Compound  Space group  Case  Functional  Lowest optical phonon frequency at Γ (imaginary shown as negative) [cm⁻¹]
tetragonal SnO  -  biaxially strained by +1.2% in the (001) plane  PBE+D3(BJ)  107.2
Ga4AlPSb4  No. 8  -  PET-MAD-S 1.6 (machine-learned potential)  56.42
1T-PtS2  No. 164  -  GFN1-xTB (tight binding)  -243.5
BiTeBr  P63mc  on the lattice of BiTeCl  PET-MAD-S 1.6+D3(BJ) (machine-learned potential)  25.56
AlInGa2O6  No. 164  -  PBE  94.32
ordered Ta0.25Nb0.75P  No. 5  -  PET-OMAD-S (machine-learned potential)  124.0
InSc3O6  No. 146  -  SevenNet-l3i5+D3(BJ) (machine-learned potential)  157.5
InWO3  Pm-3m  +1.5% uniaxial strain along [001]  PET-OMat-S (machine-learned potential)  82.74